When the etch step (*O)3SiH + HF(g) + HF(g) → (*O)2SiHF + *OH + HF(g) (HF breaking the Si-O back bond, with a second HF as the proton's relay) on α-cristobalite SiO2(101) with 4.9 Si-H per nm² (1.63 nm² surface cell) is calculated with r2SCAN+rVV10, the lower-bound value of the transition structure's imaginary frequency is 398 1/cm.